When the C$_{12}$H$_{12}$F$_{4}$O$_{8}$Zn(01$\bar{1}$) surface [P$\bar{1}$] (top layer half a plane of H, then H) is calculated with r²SCAN+rVV10, the out-of-plane displacement of outer hydrogen atoms (positive away from the slab centre) is -0.01 Å.

When the (010) surface of La2MgZnSe5 [Cmc21] (ending in Se over Mg) is calculated with DFT (r2SCAN), the out-of-plane displacement of outer selenium atoms (positive away from the slab centre) is 0.12 Å.

We ran DFT (r2SCAN) on the (100) surface of Sm5Tl3 [I4/mcm] (ending in Sm over Tl) and found that its out-of-plane displacement of outer samarium atoms (positive away from the slab centre) is -0.17 Å.

We ran DFT (r2SCAN) on the Nb$_{2}$InO$_{6}$(10$\bar{1}$) surface [C2/m] (top layer O, then O and NbO) and found that its out-of-plane displacement of outer oxygen atoms (positive away from the slab centre) is -0.18 Å.

We ran DFT (r2SCAN) on the β-cadmium diphosphide(101) surface (top layer Cd (out of CdP), then P (out of CdP) and P) and found that its out-of-plane displacement of outer cadmium atoms (positive away from the slab centre) is -1.24 Å.

When the HgGeS(013) surface [Pmmn] (top layer S, then Hg) is calculated with r²SCAN+rVV10, the out-of-plane displacement of outer sulfur atoms (positive away from the slab centre) is 0.12 Å.

When the (100) surface of Pr3Ag4Sn4 [Immm] (ending in Pr3Ag4Sn4 over Pr3Ag4Sn4) is calculated with DFT (r2SCAN), the out-of-plane displacement of outer praseodymium atoms (positive away from the slab centre) is -0.14 Å and the out-of-plane displacement of outer silver atoms (positive away from the slab centre) is -0.15 Å.

We ran r²SCAN+rVV10 on the AgRb$_{2}$AsS$_{4}$(010) surface [P$\bar{1}$] (top layer Rb, then S) and found that its out-of-plane displacement of outer rubidium atoms (positive away from the slab centre) is -0.28 Å.

We ran DFT (r2SCAN) on the Al$_{3}$Cu$_{2}$Ca$_{2}$(20$\bar{1}$) surface [C2/m] (top layer half a plane of Ca, then Al) and found that its out-of-plane displacement of outer calcium atoms (positive away from the slab centre) is -0.20 Å.

We ran DFT (r2SCAN) on the Ba$_{3}$IrC$_{3}$N$_{3}$(0001) surface [P6$_{3}$/m] (top layer Ba$_{3}$IrC$_{3}$N$_{3}$, then Ba$_{3}$IrC$_{3}$N$_{3}$) and found that its out-of-plane displacement of outer barium atoms (positive away from the slab centre) is -0.10 Å, its out-of-plane displacement of outer iridium atoms (positive away from the slab centre) is -0.18 Å, its out-of-plane displacement of outer carbon atoms (positive away from the slab centre) is 0.01 Å and its out-of-plane displacement of outer nitrogen atoms (positive away from the slab centre) is -0.01 Å.

We ran r²SCAN+rVV10 on the δ-germanium disulfide(101) surface (top layer S, then Ge, S, S, GeS and S) and found that its out-of-plane displacement of outer sulfur atoms (positive away from the slab centre) is 0.00 Å.

We ran DFT (r2SCAN) on the (100) surface of YRhGe [Pnma] (ending in half a plane of Y over Rh) and found that its out-of-plane displacement of outer yttrium atoms (positive away from the slab centre) is -0.16 Å.

We ran DFT (r2SCAN) on the Ga$_{2}$RuNi(111) surface [P4/mmm] (top layer Ga2RuNi, then Ga2RuNi) and found that its out-of-plane displacement of outer ruthenium atoms (positive away from the slab centre) is -0.11 Å, its out-of-plane displacement of outer gallium atoms (positive away from the slab centre) is 0.18 Å and its out-of-plane displacement of outer nickel atoms (positive away from the slab centre) is -0.11 Å.

We ran DFT (r2SCAN) on the Ni$_{2}$SrGe$_{2}$(001) surface [I4/mmm] (top layer half a plane of Sr, then Ge) and found that its out-of-plane displacement of outer strontium atoms (positive away from the slab centre) is -0.25 Å.

We ran DFT (r2SCAN) on the Al$_{5}$AgFe$_{4}$(101) surface [P4/mmm] (top layer Fe, then Al) and found that its out-of-plane displacement of outer iron atoms (positive away from the slab centre) is 0.05 Å.

We ran DFT (r2SCAN) on the AgPt$_{2}$Ca$_{2}$(101) surface [Immm] (top layer half a plane of Ag, then Ca) and found that its out-of-plane displacement of outer silver atoms (positive away from the slab centre) is -0.18 Å.